| Crystal | Symmetry | Method | Result |
|---|---|---|---|
| K2SbO2(PO4) | Pnma | r2SCAN | nearest neighbours (P–O) 1.50 Å; nearest neighbours (Sb–O) 1.97 Å; nearest neighbours (K–O) 2.63 Å |
| MgInPuCl6 | P-31c | r2SCAN+U | nearest neighbours (Mg–Cl) 2.52 Å; nearest neighbours (Pu–Cl) 2.74 Å; nearest neighbours (In–Cl) 3.20 Å |
| CsAgAl2Br8 | P-3 | r2SCAN+rVV10 | nearest neighbours (Al–Br) 2.31 Å; nearest neighbours (Ag–Br) 2.86 Å; nearest neighbours (Cs–Br) 3.88 Å |
| Ti5Ru4Ag | P4/mmm | r2SCAN | nearest neighbours (Ti–Ru) 2.63 Å; nearest neighbours (Ti–Ag) 2.87 Å |